Computed values

According to ωB97M-V/SMD//B3LYP-D4, Si–Si bond oxidation in Si(SiH3)(OH)2-SiH3 (Si cluster model) by aqueous ClO⁻ (explicit solvation by 3 extra H2O, etchant conc. 1 M, nonconcerted oxidation, alternate mechanism to the lowest found) (remark: this method missed its lab check; only the oxidant's O transfer was searched, and its Cl transfer may be much faster) has a largest free energy barrier at 25 °C measured from the reactants or any preceding minimum of 41.6 kJ mol⁻¹.

At the LAK on r2SCAN geometries level, an O atom (bonded to 2 Ga and 1 Zn; 3.75 Å from the defect) at an O vacancy holding two H (charge 0; as two H on metals; the missing O was bonded to 1 In, 1 Ga and 2 Zn; nearest metals Zn at 1.9 Å, Zn at 2.0 Å, In at 2.2 Å, Ga at 2.3 Å and Ga at 3.6 Å) in amorphous multicomponent oxide with In, Ga and Zn cations in a mole ratio of 1:4:1 (remark: such values missed their lab check; a learned potential made the glass; includes a lasting rearrangement of the glass) shows a ¹⁷O C_Q of 4.59 MHz.

At the r2SCAN on HSE06 geometries level, a Cu_{Ge} center in alpha-Ge (at the measured lattice, charge 0, spin 1/2, about Cs symmetry, nucleus: Ge with 4 Ge at 2.45 to 2.46 Å, 6.17 Å from the atom with the most spin, mean of 2 alike) (remark: probably depends on the cell's size; sensitive to the k-mesh; rough, as it's sensitive to the k-mesh; the isotropic part lacks core polarization) shows an isotropic ⁷³Ge hyperfine constant of -4.64 MHz and an anisotropic ⁷³Ge hyperfine coupling constant b (A∥ = a + 2b) of -1.93 MHz.

At the ωB97M-V/SMD//B3LYP-D4 with 12 explicit outer waters and a learned potential's vibrations level, the aqueous conversion of [Ca(C4H5O6)(H2O)7]⁺ (square antiprismatic, singlet, ligand bound by 1 carboxyl O, protonated at alcohol O ×2 and carboxyl O) to [Ca(C4H5O6)(H2O)4]⁺ (capped trigonal prismatic, singlet, ligand bound by 1 alcohol OH and 2 carboxyl O, protonated at alcohol O, carboxyl O and coordinated alcohol O) (balanced by liquid water; ligand, in any protonation state: L-tartrate) (remark: not checked against measurements; unsure by about 10 kJ/mol) shows a ΔG°(25 °C) of 8.0 kJ mol⁻¹.

According to LAK on r2SCAN geometries, an O atom (bonded to 2 In and 1 Ga; 2.47 Å from the defect) at interstitial H (charge -1; as H on metal; nearest metals Zn at 1.7 Å, Ga at 2.0 Å, In at 2.2 Å, In at 2.3 Å and Zn at 2.9 Å) in amorphous multicomponent oxide with In, Ga and Zn cations in a mole ratio of 2:3:1 (remark: such values missed their lab check; a learned potential made the glass; usually not the lowest form at this charge) has a ¹⁷O C_Q of 4.65 MHz.

According to rev-vdW-DF2//r2SCAN+rVV10, XeF2 adsorbed on Si(111) with monolayer CH3 termination of the top Si atoms (coverage 0.87 per nm², reacted: split into Xe (unbound), CH3F (with CH3 from the surface, unbound) and F (on Si), 2 Xe-F bonds opened) (remark: not checked against measurements; other products may be lower) has a reactive adsorption energy from the gas (negative if exothermic) of -4.41 eV.

According to DD-PBE0 on HSE06 geometries, the Y_{Zr}-Nb_{Zr} complex in monoclinic ZrO2 in P21/c (charge -1, spin 1/2, about C1 symmetry, nucleus: Zr with 7 O at 2.05 to 2.28 Å, 3.42 Å from the atom with the most spin) (remark: hardly checked against measurements for such a metal; the isotropic part lacks core polarization) has a b(⁹¹Zr) (axial hf coupling, A∥ = a + 2b) of -0.52 MHz.

At the r2SCAN+rVV10 level, the etch step *ZnF + HF(g) → *ZnF-F + H (on 1 S) (HF splitting its H-F bond; once the site has reacted with 1 HF) on bare zinc-blende ZnS(110) (1.22 nm² cell) (remark: the saddle covers only a later part of the step) shows a zero-point correction to the activation barrier from the adsorbed state of 0.00 eV and a ZPE correction to the transition-state energy (vs. separated reactants) of 0.05 eV.

According to LC-ωPBE-D3(BJ)/SMD//B3LYP-D4, the aqueous cleavage of the Si-N bond of Si(NHSiH3)2(NH2)-NH2 (a cluster model of silicon nitride) by H2F3⁻ (3 further explicit waters, etchant at 1 mol/L, associative path) (remark: this method missed its lab check; another path, with a much lower barrier, may be taken instead; a deeper minimum may come first, from which it would be higher; ωB97M-V's Si-N barriers are far below those from measured etch rates) has a largest free energy barrier at 25 °C measured from the reactants or any preceding minimum of 27.8 kJ mol⁻¹ and a log10(k_Eyring/s⁻¹) per bond at 25 °C with 1 mol/L etchant of 7.9.

At the transition-state theory on RPBE with r2SCAN+rVV10's prefactor level, a lone aluminum adatom at a B step on Al(111) whose edge has tantalum in every second site (remark: the same calculation in r2SCAN+rVV10 missed its lab check on barriers; the added element's arrangement is assumed; the prefactor is assumed, and may be tenfold off) shows a k_edge per path for hopping along the step foot (T = 25 °C) of 33000 s⁻¹, a k_edge per path for hopping along the step foot (T = 100 °C) of 1.3e+06 s⁻¹, a k_edge per path for hopping along the step foot (T = 250 °C) of 8.3e+07 s⁻¹ and a k_edge per path for hopping along the step foot (T = 400 °C) of 8.4e+08 s⁻¹.

At the harmonic transition-state theory on RPBE//rev-vdW-DF2 level, the reaction Rh(acac)(cod)* → Rh(cod)* + acac* on Rh(111) precovered with 7.6 O per nm² (1.57 nm² cell, acac: acetylacetonate, cod: 1,5-cyclooctadiene) (remark: the layer rearranges into a higher form than its reference, and a lower one may exist; the layer has a lower arrangement that the search missed; the search may have missed a lower arrangement of the layer; may be too fast, as any rise to the separated fragments isn't counted; the reactant is unbound in this method, so this means little) shows a base-10 logarithm of the forward reaction rate constant in s⁻¹ at 200 °C of 0.0, a base-10 logarithm of the forward reaction rate constant in s⁻¹ at 300 °C of 2.3 and a base-10 logarithm of the forward reaction rate constant in s⁻¹ at 400 °C of 4.0.

According to RPBE at r2SCAN's lattice, Si on C's site next to Ti on Si's site in 4H-SiC in P63mc (4H polytype, charge +3, Cs symmetry, local vibrational mode: the highest of 6, in a phonon gap) (remark: its lab check passed, but had no case like this; the ground state's spin is unsure) has a mode frequency (harmonic) of 722 cm⁻¹.